Compound, System, Theory, Remark, Result
reaction SiH3CH3* → CH3* + SiH3* on Si-terminated PtSi(011) (axes b < a < c) precovered with 15.8 Si per nm², 1.58 nm² cell, RPBE//rev-vdW-DF2, not checked against measurements; the surface itself rearranges; the layer rearranges into a lower form than its reference; the search may have missed a lower arrangement of the layer, reaction energy (each species adsorbed separately) -1.13 eV
(101) surface of α-cristobalite SiO2 bearing 2.4 trimethylsiloxy and 2.4 OH groups per nm², "etch step (*O)Si(CH3)3 + HF(g) + NH3(g) → *OH + NH3(g) + SiF(CH3)3(g) (HF breaking the last Si-O back bond, with NH3 as the proton's relay), 1.63 nm² cell", RPBE//r²SCAN+rVV10, not checked against measurements, "reaction energy (from the separated reactants to the separated products) -1.57 eV; reaction energy (from the separated reactants to the adsorbed products, before desorption) -1.59 eV; desorption energy of both gaseous products 0.02 eV"
non-crystalline SiOₓ of composition x = 1.5 (Si44O66 cell), "reaction Si-O + NH3 → Si-NH2 + H-O of one molecule with one Si-O bond, lowest found in a search over such bonds", PBE0-D3(BJ) on r²SCAN+rVV10 geometries, the same calculation in r2SCAN+rVV10 missed its lab check on reaction energies; the glass is a bond-switching model, "reaction energy (from the free gas and the empty glass, negative if favourable) 0.02 eV"
SiH3Cl* → SiH2Cl* + H* step on Si-terminated NbSi2(10-12) at a CH3O precoverage of 7.8 nm⁻², 1.53 nm² cell, r²SCAN+rVV10//rev-vdW-DF2, not checked against measurements; the surface itself rearranges; an adsorbed state may be short-lived; it may split as it lands, reaction energy (each species adsorbed separately) -0.07 eV
Br-terminated Si(111) with one Br per top-layer Si atom, "etch step (*Si)3SiBr + Br(g) → (*Si)2SiBr2 + *Si• (Br• breaking the Si-Si back bond), 1.15 nm² cell", RPBE//r²SCAN+rVV10, not checked against measurements; the product isn't quite the equation's; without the halogen atom's spin-orbit coupling, "reaction energy (from the separated reactants to the product, at the best site found) 2.26 eV"
reaction Ru(CH3C(CH2)CHC(CH2)CH2)(dmpd)* → Ru(dmpd)* + CH3C(CH2)CHC(CH2)CH2* on Ru(10-15), "dmpd: 2,4-dimethylpentadienyl", RPBE//rev-vdW-DF2, this method puts whole depositions too far uphill, reaction energy (each species adsorbed separately) -1.14 eV
"fluorinated monoclinic HfO2(-111), with 18.3 F per nm²", "ligand transfer F* + SiFCl3 → Cl* + SiF2Cl2, which hands Cl to a top Hf atom (originally bonded to 5 F and 3 O), 1.31 nm² cell", ωB97M-V//r²SCAN+rVV10, "not checked against measurements; other bonds change too; the product has a lower form; the starting site has a lower form; the surface is metastable, as it has a lower form", reaction energy (from the separated reactants to the separated products) 0.69 eV; desorption energy of the gaseous product 0.91 eV
the reaction SiF2I* → SiFI* + F* on Co/Si-terminated CoSi2(110), -, rev-vdW-DF2, not checked against measurements, reaction energy (each species adsorbed separately) 0.54 eV